Computed values

Within r²SCAN+rVV10 with HSE06 band edges, H_i in MgGeSb2 in I-42d, no. 122 (at the allowed chemical potentials that minimize its formation energy) is found to have a formation energy at the VBM for charge state +1 of 1.16 eV, a formation energy at the VBM for charge state 0 of 2.00 eV and a formation energy at the VBM for charge state -1 of 2.17 eV.
Within r²SCAN with HSE06 band edges, Cl_O in Lu2O2(O2) in C2/m, no. 12 (Wyckoff 4i, at 0.4 0 0.55 in direct coordinates) is found to have a spectral width of the emission at room temperature (e⁻ capture, initial q = 0) of 0.71 eV.